formula & space group & method & remark & energy of mixing from V3MoO8 and Sn3MoO8 in the Immm structure [meV/atom] \\
\hline
MoSn2VO8 & Imm2 & LAK & doubtful: it includes the strain energy of another functional's geometry & -37.56 \\